ωB97M-V//r2SCAN+rVV10 gives O₂ on β-Si₃N₄(0001) with 6.0 Si-H and 6.0 NH per nm² (coverage 0.67 per nm², reacted: O2H (with H from the surface, on Si)) (remark: not checked against measurements; other products may be lower) a reactive chemisorption energy, gas-phase reference (negative = exothermic) of -2.65 eV.